- zinc-blende GaAs, complex of an arsenic vacancy and a carbon dopant on an arsenic site, charge 0, atom: As with 4 Ga at 2.41 to 2.48 Å, 4.0 Å from the defect: HSE06 ΔSCF on r2SCAN geometries (remark: such values missed their lab check; one k-point can split like atoms by about 0.3 eV) core-level As 3d binding-energy shift (relative to the perfect crystal) 0.16 eV
- zinc-blende AlAs [F-43m], Ge on Al's site, charge +1, atom: As with 1 Ge at 2.46 Å and 3 Al at 2.49 Å, 2.5 Å from the defect: PBEsol ΔSCF on r2SCAN geometries (remark: such values missed their lab check) core-level As 3d binding-energy shift (relative to the perfect crystal) 0.66 eV
- α-GaN, complex of a phosphorus dopant on a nitrogen site and an arsenic dopant on a nitrogen site, charge +2, atom: As with 4 Ga at 2.31 to 2.52 Å and 1 P at 2.46 Å, part of the defect: r2SCAN ΔSCF (remark: such values missed their lab check; less sure, as charge may have moved towards the hole) core-level As 3d binding-energy shift (relative to As on Ga's site at charge +2) -3.10 eV, final-state (screening) part of the As 3d shift (relative to As on Ga's site at charge +2) -0.25 eV
- cubic BAs, antisite arsenic on the boron sublattice, charge +2, atom: As with 4 As at 2.35 Å, part of the defect: r2SCAN ΔSCF (remark: such values missed their lab check) core-level As 3d binding-energy shift (relative to the perfect crystal) 1.74 eV, initial-state part of the As 3d shift (relative to the perfect crystal) 2.14 eV, final-state (screening) part of the As 3d shift (relative to the perfect crystal) -0.40 eV